- Bi(SeO3)Cl (P212121): r²SCAN electron mass (along b) 0.64 m_e, electron mass (along c) 1.4 m_e, electron mass (along a) 4.5 m_e
- RbRaNbS$_4$ (P2$_1$/m): r2SCAN+rVV10 electron mass (along b) 0.83 m_e, electron mass (at 6° from c) 2.1 m_e, electron mass (at 6° from the normal to the bc plane) 3.2 m_e
- Cs3RhCl6 (C2/m, #12): r2SCAN+rVV10 electron mass (at 16° from the normal to the bc plane) 1.3 m_e, electron mass (at 16° from c) 2.2 m_e, electron mass (along b) 2.2 m_e
- Rb4La3CeSe8 (R-3m, #166): r2SCAN+rVV10 electron mass (in the ab plane) 11 m_e, electron mass (along c) 44 m_e
- TeSeO (P2$_1$/m): r2SCAN+rVV10 electron mass (along b) 0.11 m_e, electron mass (at 17° from the normal to the ab plane) 0.49 m_e, electron mass (at 17° from a) 1.5 m_e
- Li$_3$In(AsO$_4$)$_2$ (C2/m): r²SCAN electron mass (along b) 0.37 m_e, electron mass (at 12° from the normal to the bc plane) 0.48 m_e, electron mass (at 12° from c) 0.58 m_e
- PaOTeI (R3m): r2SCAN+rVV10 electron mass (in the ab plane) 5.3 m_e, electron mass (along c) 1.5 m_e
- C$_{16}$H$_{18}$O$_6$ (P-1): r2SCAN+rVV10 electron mass (at 13° from a) 2.5 m_e, electron mass (at 15° from b) 4.2 m_e
- RbCoNpS$_3$ (P2$_1$/m): r2SCAN+rVV10 electron mass (along [101]) 1.1 m_e, electron mass (along b) 17 m_e, electron mass (along [10−1]) 36 m_e
- RbLiB2Cl8 (R-3): r²SCAN electron mass (in the ab plane) 1.3 m_e, electron mass (along c) 9.1 m_e
- Li8MnO6 (R-3): r2SCAN+U electron mass (in the ab plane) 3.8 m_e, electron mass (along c) 3.5 m_e
- Cu$_3$MnV$_4$O$_{14}$ (P1): r2SCAN+U electron mass (at 6° from [1−10]) 4.6 m_e, electron mass (at 6° from the normal to the ab plane) 6.4 m_e
- BeCdSn$_2$As$_4$ (I-4): r2SCAN+rVV10 electron mass (in the ab plane) 0.057 m_e, electron mass (along c) 0.089 m_e
- NH$_4$BF$_4$ (Pnma): r2SCAN+rVV10 electron mass (along a) 0.60 m_e, electron mass (along c) 0.60 m_e, electron mass (along b) 0.61 m_e
- FrSr(BH4)3 (P21212, #18): r²SCAN electron mass (along c) 0.47 m_e, electron mass (along a) 0.89 m_e, electron mass (along b) 1.4 m_e
- RbLiTlBi (R3m): r2SCAN+rVV10 electron mass (in the ab plane) 0.25 m_e, electron mass (along c) 0.35 m_e